Simulation summary

Crystal  Space group  System  Theory  Result
Ti3F6Br2Cl4  C2/m  -  PBE+D3(BJ)  ρ_calc 2.622 g/cm3; mean nearest-neighbor separation 2.086 angstrom; a-axis length 8.727 angstrom; cell length b 15.49 angstrom; c-axis length 5.521 angstrom; angle β between the conventional lattice vectors a and c 108.4 deg
Fe2PtNi  Pmmm  -  EAM (force field)  GH 42.66 GPa; Young's modulus E in the Hill approximation 117.9 GPa
Si2GeN4  P21/m  -  DFT (PBEsol)  computed energy gap 3.6 eV
Rh2Ru5  C2/m  (100)-oriented surface, 4.4 Å thin film  r2SCAN meta-GGA  mean nearest-neighbor separation 2.501 angstrom; film thickness t from the outermost nuclear positions 3.442 angstrom; minimum interatomic distance 2.458 angstrom